According to r2SCAN-D4//PBE0-D3(BJ), the gas-phase reaction Zn(iBu)Cl → ZnHCl + Me2C=CH2 (remark: not checked against measurements) has an enthalpy change of the reaction at 298 K of 95.5 kJ mol⁻¹.
At the r2SCAN-D4//PBE0-D3(BJ) level, the gas-phase reaction SiH3Me + HF → SiH2MeF + H2 shows an enthalpy change of the reaction at 298 K of -128.2 kJ mol⁻¹.
At the r2SCAN-D4//PBE0-D3(BJ) level, the gas-phase reaction Al(CH3CH(CH3)O)(N(CH3)2)2 → Al(CH3CH(CH2)O)(N(CH3)2) + HN(CH3)2 (remark: not checked against measurements) shows a molar reaction enthalpy at 298 K of 173.8 kJ mol⁻¹.
According to PW6B95-D3(BJ)//ωB97X-D3(BJ), the gas-phase silylation TaI5 + SiH4 → Ta(SiH3)I4 + HI (remark: not checked against measurements) has a ΔH of reaction at 298 K of 102.4 kJ mol⁻¹.
At the PW6B95-D3(BJ)//ωB97X-D3(BJ) level, the vapor-phase ligand metathesis of HfF4 with AlCl3 giving HfClF3 and AlCl2F (remark: not checked against measurements) shows a ΔH of reaction at 298 K of -2.9 kJ mol⁻¹.
At the PBE0-D3(BJ)//ωB97X-D3(BJ) (ωB97X-V for some structures) level, the gas-phase reaction Ru(dmbd)(CO)2 + C6H5OH → RuH(OC6H5)(dmbd)(CO)2 (second reactant: a molecular model of a phenolic hydroxyl; surface modeled: an oxidised carbon mask, or a resist; dmbd: 2,3-dimethylbutadiene) (remark: not checked against measurements) shows a ΔH of reaction at 298 K of 3.1 kJ mol⁻¹.
According to RPBE//PBE0-D3(BJ), the gas-phase reaction CH2C(NH2)NH2 → CH2CNH2 + NH2 (remark: not checked against measurements) has a molar reaction enthalpy at 298 K of 379.9 kJ mol⁻¹.
According to rev-vdW-DF2//PBE0-D3(BJ), the gas-phase reaction Al(CH3CH(CH3)O)(C2H5)2 → AlH(CH3CH(CH3)O)(C2H5) + C2H4 (remark: the same calculation in ωB97M-V missed its lab check) has a molar reaction enthalpy at 298 K of 112.2 kJ mol⁻¹.
According to ωB97M-V//ωB97X-D3(BJ), the gas-phase reaction MoOCl4 + SiH3N(CH3)2 → MoO(N(CH3)2)Cl3 + SiH3Cl (remark: not checked against measurements) has a ΔH of reaction at 298 K of -88.9 kJ mol⁻¹, a Gibbs free energy of reaction at 100 °C and 1 bar of -88.0 kJ mol⁻¹, a Gibbs free energy of reaction at 200 °C and 1 bar of -87.2 kJ mol⁻¹, a Gibbs free energy of reaction at 300 °C and 1 bar of -86.4 kJ mol⁻¹ and a Gibbs free energy of reaction at 400 °C and 1 bar of -85.4 kJ mol⁻¹.
According to r2SCAN-D4//ωB97X-D3(BJ), the gas-phase ligand exchange TaCl5 + AlH3 → TaHCl4 + AlH2Cl (remark: not checked against measurements) has a ΔH of reaction at 298 K of -39.0 kJ mol⁻¹.
According to PW6B95-D3(BJ)//ωB97X-D3(BJ), the gas-phase protolysis Cu(hfac)(vtms) + HCl → Cu(vtms)Cl + Hhfac (Hhfac: hexafluoroacetylacetone (enol), hfac: hexafluoroacetylacetonate, vtms: vinyltrimethylsilane, SiC5H12) (remark: the same calculation in ωB97M-V missed its lab check on transition metals' reaction enthalpies) has a ΔH of reaction at 298 K of 16.0 kJ mol⁻¹.
According to r2SCAN-D4//PBE0-D3(BJ), the gas-phase reaction GaMe2(vinyl) → GaHMe2 + C2H2 (remark: not checked against measurements) has an enthalpy change of the reaction at 298 K of 181.5 kJ mol⁻¹.
According to PBE0-D3(BJ), the gas-phase reaction Al(CH3CH(CH2)CH3)2(iPr-amd) → AlH(CH3CH(CH2)CH3)(iPr-amd) + CH3C(CH2)CH3 (iPr-amd: N,N'-diisopropylacetamidinate) (remark: the same calculation in ωB97M-V missed its lab check) has a molar reaction enthalpy at 298 K of 114.6 kJ mol⁻¹ and a reaction entropy change, ΔSr, at 298 K and 1 bar of 187 J/(mol K).
According to r2SCAN-D4//PBE0-D3(BJ), the gas-phase reaction GaH2(OMe) → GaH3 + HCHO (remark: not checked against measurements) has an enthalpy change of the reaction at 298 K of 159.4 kJ mol⁻¹.
At the r2SCAN-D4//PBE0-D3(BJ) level, the gas-phase reaction MoCp2H2 + NH3 → MoCpH2(NH2) + CpH (remark: not checked against measurements; a ground state's spin is unsure) shows an enthalpy change of the reaction at 298 K of 206.4 kJ mol⁻¹.
According to ωB97M-V//ωB97X-D3(BJ), the gas-phase reaction Si(CH3)3(NHSi(CH3)3) + Si(O)(OSiH3)2 → Si(CH3)3(NHSi(OSiH3)2(OSi(CH3)3)) (second reactant: a molecular model of a silanone, which is an Si=O; surface modeled: silica) (remark: not checked against measurements) has a ΔH of reaction at 298 K of -338.8 kJ mol⁻¹, a Gibbs free energy of reaction at 100 °C and 1 bar of -266.7 kJ mol⁻¹, a Gibbs free energy of reaction at 200 °C and 1 bar of -246.5 kJ mol⁻¹, a Gibbs free energy of reaction at 300 °C and 1 bar of -226.4 kJ mol⁻¹ and a Gibbs free energy of reaction at 400 °C and 1 bar of -206.2 kJ mol⁻¹.
At the PBE0-D3(BJ)//ωB97X-D3(BJ) level, the gas-phase reaction MoF6 + Si(NH2)(OSiH3)3 → Mo(NHSi(OSiH3)3)F5 + HF (second reactant: a molecular model of an amino group on oxide; surface modeled: silicon oxynitride) (remark: not checked against measurements) shows a ΔH of reaction at 298 K of 15.0 kJ mol⁻¹.
At the ωB97M-V//ωB97X-D3(BJ) level, the gas-phase addition Nb((CH3)3CN)(N(CH3)2)3 + H2 → NbH((CH3)3CNH)(N(CH3)2)3 (remark: not checked against measurements) shows a ΔH of reaction at 298 K of 28.8 kJ mol⁻¹, a Gibbs free energy of reaction at 100 °C and 1 bar of 71.7 kJ mol⁻¹, a Gibbs free energy of reaction at 200 °C and 1 bar of 83.7 kJ mol⁻¹, a Gibbs free energy of reaction at 300 °C and 1 bar of 95.8 kJ mol⁻¹ and a Gibbs free energy of reaction at 400 °C and 1 bar of 107.9 kJ mol⁻¹.
At the PBE0-D3(BJ) level, the gas-phase reaction HfCp2Cl2 → HfCpCl2 + Cp (remark: not checked against measurements) shows a molar reaction enthalpy at 298 K of 374.1 kJ mol⁻¹ and a reaction entropy change, ΔSr, at 298 K and 1 bar of 221 J/(mol K).
According to ωB97M-V//ωB97X-D3(BJ), the gas-phase reaction Ru(TMM)(CO)2 + CH4 → RuH(CH3)(TMM)(CO)2 (tmm: trimethylenemethane) (remark: this method missed its lab check on transition metals' reaction enthalpies; a species has a lower, rearranged form) has a ΔH of reaction at 298 K of 190.9 kJ mol⁻¹, a Gibbs free energy of reaction at 100 °C and 1 bar of 238.6 kJ mol⁻¹, a Gibbs free energy of reaction at 200 °C and 1 bar of 251.4 kJ mol⁻¹, a Gibbs free energy of reaction at 300 °C and 1 bar of 263.9 kJ mol⁻¹ and a Gibbs free energy of reaction at 400 °C and 1 bar of 276.1 kJ mol⁻¹.
At the ωB97M-V//ωB97X-D3(BJ) level, the vapor-phase ligand metathesis of ZrCl4 with BH3 giving ZrHCl3 and BH2Cl (remark: not checked against measurements) shows a ΔH of reaction at 298 K of 95.9 kJ mol⁻¹, a Gibbs free energy of reaction at 100 °C and 1 bar of 85.2 kJ mol⁻¹, a Gibbs free energy of reaction at 200 °C and 1 bar of 82.2 kJ mol⁻¹, a Gibbs free energy of reaction at 300 °C and 1 bar of 79.1 kJ mol⁻¹ and a Gibbs free energy of reaction at 400 °C and 1 bar of 76.0 kJ mol⁻¹.
According to ωB97M-V//ωB97X-D3(BJ), the vapor-phase ligand metathesis of PtCl2(CO)2 with AlI3 giving PtClI(CO)2 and AlClI2 (remark: not checked against measurements) has a ΔH of reaction at 298 K of -49.0 kJ mol⁻¹, a Gibbs free energy of reaction at 100 °C and 1 bar of -54.9 kJ mol⁻¹, a Gibbs free energy of reaction at 200 °C and 1 bar of -56.5 kJ mol⁻¹, a Gibbs free energy of reaction at 300 °C and 1 bar of -58.1 kJ mol⁻¹ and a Gibbs free energy of reaction at 400 °C and 1 bar of -59.8 kJ mol⁻¹.
At the ωB97M-V//ωB97X-D3(BJ) level, the gas-phase reaction MoO2Br2 + Si(NH2)3 → MoO2Br + SiBr(NH2)3 (second reactant: a molecular model of a K centre, which is a threefold Si with an unpaired electron; surface modeled: silicon nitride) (remark: not checked against measurements; the pair has a much lower bound form, so the molecule may stay on the site instead) shows a ΔH of reaction at 298 K of -99.8 kJ mol⁻¹, a Gibbs free energy of reaction at 100 °C and 1 bar of -102.8 kJ mol⁻¹, a Gibbs free energy of reaction at 200 °C and 1 bar of -103.8 kJ mol⁻¹, a Gibbs free energy of reaction at 300 °C and 1 bar of -104.8 kJ mol⁻¹ and a Gibbs free energy of reaction at 400 °C and 1 bar of -105.8 kJ mol⁻¹.
According to CCSD(T)//PBE0-D3(BJ), the gas-phase reaction SiH3CH3 → SiHCH3 + H2 (remark: not checked against measurements) has a molar reaction enthalpy at 298 K of 234.8 kJ mol⁻¹.